First-principles data

Q: What does WC give for the (001) surface of ε-Ti2N (P42/mnm) (9.1 Å film)?
A: The electron work function is 3.21 eV.

Q: What does DFT-PBEsol give for a (0 1 0)-oriented surface of RuNiGe₂ (Pmn2₁) (5.6 Å thick layer)?
A: The electron work function is 4.72 eV.

Q: What does DFT (LDA) give for an I atom occupying a Se lattice site (site 1 of 3) in a sheet of HfSSe (sublattice concentration 1/9) (remark: doubtful)?
A: The electron work function is 5.29 eV.

Q: What does rev-vdW-DF2 give for a sheet of Fe2SeTe (P4mm) (2 layers) (remark: doubtful)?
A: The electron work function is 4.41 eV.